hexagonal NiHfAs (space group #194) / DFT (r2SCAN) (remark: without LO-TO splitting) / top zone-centre optical mode: 342 cm-1
rhombohedral HfSc2MgO6 (space group #148) / PET-OMAD-S+D3(BJ) (machine-learned potential) (remark: without LO-TO splitting) / top zone-centre optical mode: 666 cm-1
LuZrGe4 (space group Pm) / DFT (r2SCAN) (remark: without LO-TO splitting) / top zone-centre optical mode: 252 cm-1
tetragonal NiMoHf2 (space group #123) / DFT (PBEsol) (remark: doubtful: differences from other cells or methods may come from unequal k-meshes, smearings or other settings; without LO-TO splitting) / top zone-centre optical mode: 201 cm-1
CsAgHfF6 (space group P312), +2.25% shear strain between [1-100] and [11-20] / hybrid DFT (HSE06) (remark: without LO-TO splitting) / top zone-centre optical mode: 576 cm-1
SrGaN (space group P4/nmm) / DFT (PBEsol) (remark: without LO-TO splitting) / top zone-centre optical mode: 680 cm-1
cubic Ni7Pt (space group #225) / PET-OMat-S (machine-learned potential) (remark: without LO-TO splitting) / top zone-centre optical mode: 296 cm-1
tetragonal CdAs2 (space group #98) / DFT (r2SCAN) (remark: without LO-TO splitting) / top zone-centre optical mode: 255 cm-1